zinc-blende boron arsenide by PBE+D3 → highest phonon at Γ with LO-TO splitting 701 cm⁻¹, LO phonon at Γ 701 cm⁻¹; vs lab value: zone-centre LO phonon 714 cm⁻¹ (zinc blende, Raman scattering)
rock-salt CaO [Fm-3m] by DFT (r2SCAN) → highest phonon at Γ with LO-TO splitting 563 cm⁻¹, LO phonon at Γ 563 cm⁻¹; vs lab value: zone-centre LO phonon 577 cm⁻¹